Calculated properties

MgNi<sub>2</sub>Al (No. 225), (110) surface plane, film thickness 4.1 Å / mBEEF / electron work function: 4.0 eV
Cd5ZnS2Se4 (Cm), neutral Zn interstitial, 36-atom cell / hybrid DFT (HSE06) / computed widest DOS gap near the Fermi level E<sub>F</sub>: 0.923 eV / computed E<sub>LUMO</sub> − E<sub>HOMO</sub>: 0.083 eV
Pd3AuSb8 (R-3), (0001) surface, 7.5 Å film / mBEEF / electron work function: 4.9 eV
LaZnRhGe<sub>2</sub> (No. 119), (100) surface plane, film thickness 6.2 Å / r2SCAN+SOC / electron work function: 3.8 eV
MnPbTeO6 (P312), (11-20) surface, 10.2 Å film / DFT-PBEsol (remark: not the ground state) / conduction band minimum below the vacuum level: 5.6 eV
RuIn3, (100) film, about 7 Å thick, with Ga for the outermost In / DFT (r2SCAN) / density of states N(E) averaged over approximately E<sub>F</sub> ± 0.2 eV: 0.265 states/eV per atom
RuNi<sub>2</sub>Ga<sub>3</sub> (No. 123), Mn replacing Ni (Mn<sub>Ni</sub>), sublattice concentration 1/8 / hybrid DFT (HSE06) / density of states N(E) averaged over approximately E<sub>F</sub> ± 0.4 eV: 0.269 states/eV per atom / spin polarization near E<sub>F</sub>: -0.98 % / total magnetic moment per cell: 3.77 Bohr magnetons / largest on-site spin moment: 3.900 Bohr magnetons
MoNi<sub>5</sub> (No. 189) / EAM (force field) / lowest ω<sub>opt</sub>(Γ) (< 0 if imaginary): 113.0 cm^-1
Na<sub>2</sub>TlNbO<sub>4</sub> (No. 121), (100) surface plane, film thickness 11.8 Å / hybrid DFT (HSE06) / computed energy gap: 3.8 eV
BaAu<sub>3</sub>Tl<sub>3</sub> (No. 59) / SevenNet-l3i5 (machine-learned potential) / compression modulus: 33 GPa
Ti4Fe2PdPtSb4 (I-4) / DFT (r2SCAN) / atomic volume: 18 Å³ per atom
FrKCl<sub>2</sub> (No. 166), (11-20) surface plane, film thickness 11.7 Å / r2SCAN+D3(BJ) / conduction band minimum below the vacuum level: 1.1 eV
BaYCuTe<sub>3</sub> (No. 63) / hybrid DFT (HSE06) / computed widest DOS gap near the Fermi level E<sub>F</sub>: 1.226 eV / computed E<sub>LUMO</sub> − E<sub>HOMO</sub>: 1.226 eV
Ag<sub>7</sub>Al<sub>3</sub> (No. 2) / DFT (r2SCAN) (remark: doubtful) / density of states N(E) averaged over approximately E<sub>F</sub> ± 0.2 eV: 0.225 states/eV per atom
Ga<sub>3</sub>AlN<sub>2</sub>As<sub>2</sub> (No. 8), (010) surface plane, film thickness 7.1 Å / DFT-PBEsol / conduction band minimum below the vacuum level: 4.2 eV
HgZn<sub>4</sub>S<sub>3</sub>Se<sub>2</sub> (No. 44), (100) surface plane, film thickness 7.9 Å / PET-OMat-S+D3(BJ) (machine-learned potential) / γ<sub>surf</sub>: 0.5 J m-2
Zr<sub>6</sub>RuBi<sub>2</sub> (No. 157), neutral Bi-site vacancy (V<sub>Bi</sub>), 27-atom simulation cell / hybrid DFT (HSE06) / density of states N(E) averaged over approximately E<sub>F</sub> ± 0.4 eV: 0.728 states/eV per atom
Cs2NbSBr5 (I4mm), P substituting for S, 1 in 4 / DFT (r2SCAN) / length of lattice vector a: 7.584 Å / cell parameter along the c axis: 11.05 Å / mean separation between the doped site and its nearest neighbour (NN): 2.282 Å / ΔV<sub>atom</sub>/V<sub>atom</sub>: 0.350 %
Au2BrI (Cmme) / rVV10 / computed widest DOS gap near the Fermi level E<sub>F</sub>: 1.121 eV / computed E<sub>LUMO</sub> − E<sub>HOMO</sub>: 1.121 eV
purple plague (AuAl2) (Fm-3m), Ni substituting for Au, 1 in 8 / vdW-DF-C09 (remark: doubtful: it includes the strain energy of another functional's geometry) / ΔE<sub>sub</sub>: -0.2 eV
Nb<sub>2</sub>WSi<sub>3</sub>C<sub>6</sub> (No. 156), Sn replacing C (Sn<sub>C</sub>) (site 1 of 6), sublattice concentration 1/24 / DFT-PBEsol / ΔE<sub>sub</sub>: 5.7 eV
PdAgZn<sub>2</sub> (No. 225), (110) surface plane, film thickness 4.3 Å / HISS (remark: doubtful) / density of states N(E) averaged over approximately E<sub>F</sub> ± 0.2 eV: 0.245 states/eV per atom
MoNiB<sub>2</sub> (No. 11) / DFT-PBEsol (remark: without LO-TO splitting) / highest optical phonon frequency at Γ: 895 cm^-1
Zr<sub>4</sub>GaSnN<sub>2</sub> (No. 187), neutral native Zr interstitial (Zr<sub>i</sub>), 32-atom simulation cell / optB88-vdW / density of states N(E) averaged over approximately E<sub>F</sub> ± 0.4 eV: 0.483 states/eV per atom